PBEsol+D3 predicts that AlGaN₂ [P3m1] ([11̄00] axis strained uniaxially by +1%) has an electron effective mass m* of 0.23 m₀.
PBE+D3(BJ) gives Sb₂Te₂S [R3m] an electron effective mass m* of 0.14 m₀.
DFT (PBE) gives ScLa₅O₉ [P3m1] an electron effective mass m* of 1.86 m₀.
rev-vdW-DF2 gives GeBiSb₃Te₇ [P3m1] (under biaxial strain of -1.5% in the (0001) plane) (remark: doubtful: the gap is so narrow that the bands may be inverted) an electron effective mass m* of 0.10 m₀.